Calculated properties

a 5-layer stack of BN in Ab Bc Ab Ca Ac stacking, sites lettered from the bottom, anions in capitals by HSE06 on r2SCAN+rVV10 geometries (remark: not checked against measurements) → mean on-site electrostatic potential of layer 2 with respect to that of layer 1 (layers labeled from the bottom) 129.7 mV, mean on-site electrostatic potential of layer 3 with respect to that of layer 2 (layers labeled from the bottom) -113.4 mV, mean on-site electrostatic potential of layer 4 with respect to that of layer 3 (layers labeled from the bottom) -116.3 mV, mean on-site electrostatic potential of layer 5 with respect to that of layer 4 (layers labeled from the bottom) -23.2 mV